Computed values

non-crystalline SiO₂ with 4.1 surface OH groups per square nanometer, Mo(CO)6 adsorbed on a full inhibitor layer of butyl(dimethylamino)dimethylsilane (bound by SiMe2(nBu)(NMe2) + H* → SiC6H15* + C2H7N; 2.1 per nm²), less one molecule per cell,, 1.45 nm² cell, gas at 10 Pa; transition-state theory on ωB97M-V//r2SCAN+rVV10 (remark: not checked against measurements; one patch of a glass that a learned potential made; the slab has a lower form; with estimated vibrations); log10 θeq of the intact molecule at 250 °C, neglecting reactions -7.6
bare W(110), trimethoxy(propyl)silane adsorbed, 1.13 nm² cell, gas at 10 Pa; transition-state theory on r2SCAN+rVV10 (remark: the adsorbed molecule has a nearly broken bond); log10 θeq of the intact molecule at 250 °C, neglecting reactions 0.0
amorphous Si3N4 with 4.3 NH2 and 4.3 NH per nm², bis(ethylcyclopentadienyl)ruthenium adsorbed on a full inhibitor layer of HCOOH (bound by HCOOH + NH2* → CHO2* + NH3; 4.3 per nm²), less one molecule per cell,, 1.16 nm² cell, gas at 10 Pa; transition-state theory on rev-vdW-DF2//r2SCAN+rVV10 (remark: not checked against measurements; crowded by its periodic images; one patch of a glass that a learned potential made; the slab has a lower form; with estimated vibrations); log10 θeq of the intact molecule at 250 °C, neglecting reactions -6.2